DFT results

Task: estimate the HSEsol result for a sheet of V2MoReSeS7 (on the lattice of W2MoReSeS7) (remark: doubtful).
Answer: electron affinity 4.85 eV

Q: What does r²SCAN give for a 2D form of S2Ti?
A: The electron affinity is 5.77 eV.

Task: estimate the PBE0@PBE result for a 2D form of GaSe (strained +0.75% along both in-plane axes).
Answer: electron affinity 3.28 eV

Task: estimate the PW91 result for a 2D form of BaBrI (remark: doubtful).
Answer: electron affinity 2.51 eV

Task: estimate the AM05 result for a 2D form of PdPtS2Se2 (strained +0.8% along both in-plane axes).
Answer: electron affinity 4.40 eV

Q: What does HSEsol give for a 2D form of ordered AlSe0.5S0.5?
A: The electron affinity is 3.82 eV.

Task: estimate the HSEsol result for a 2D form of SbScSeTe2 (remark: doubtful).
Answer: electron affinity 5.04 eV

Task: estimate the HSE result for a 2D form of S4SnZr.
Answer: electron affinity 6.14 eV

Q: What does GGA-PBEsol give for a 2D form of ordered MoS1.5Se0.5 (remark: doubtful)?
A: The electron affinity is 5.31 eV.

Task: estimate the GGA-PBEsol result for a sheet of MgPbO2 (+4% biaxial strain in its plane).
Answer: electron affinity 2.91 eV

Task: estimate the GGA-PBE result for a 2D form of BiS3Sb (remark: doubtful).
Answer: electron affinity 5.34 eV

Task: estimate the GGA-PBE result for a sheet of PtSSe (remark: doubtful).
Answer: electron affinity 4.15 eV